the elementary step BHCl2* + * → BCl2* + H* on Co(0001) was studied in optB88-vdW//rev-vdW-DF2 (remark: not checked against measurements), where its energy change of the surface reaction, each species adsorbed on its own equals 0.16 eV.
Within DFT-HSE06, interstitial O in amorphous In-Ga oxide (In:Ga = 1:5) (at a site where it rests at charge 0 as a peroxide ion, with O bonded to Ga at 1.94 Å, Ga at 1.95 Å, and O bonded to Ga at 1.94 Å, Fermi level at the conduction band minimum, against ½O2) (remark: a learned potential made the glass; not checked against measurements, and a related check on crystals missed; one site in one model; includes a lasting rearrangement of the glass) is found to have a defect formation energy, q = -2 of -1.34 eV.
Within r²SCAN+rVV10, a C atom (in C14H16Ru; bonded to 2 C and Ru, and to Ru of the surface) of reacted Ru(EtCp)2 (split into C14H16Ru (on Ru) and 2 × H (on Ru)) on Ru(0001) (clean surface) (coverage 0.99 × 10¹⁴ cm⁻²) (remark: other products may be lower) is found to have a C-C bond length (min) of 1.44 Å, a largest bond length d(C–C) of 1.45 Å, a d(C–Ru) of 2.24 Å, an adsorbate–surface C–Ru bond length of 2.05 Å and a height relative to the topmost heavy atom of the surface before adsorption of 2.0 Å.
Within RPBE on r²SCAN+rVV10 geometries, one Al atom on free-standing graphene with a six-atom hole (one ring) whose 6 rim atoms each carry one F (remark: the same calculation in r2SCAN+rVV10 missed its lab check; a lower state that displaces an atom of the sheet isn't counted) is found to have an Eb at the lowest-energy site, relative to the free atom (positive = bound) of 0.53 eV and a lowest-energy-site energy with respect to an adatom on the pristine monolayer of 0.12 eV.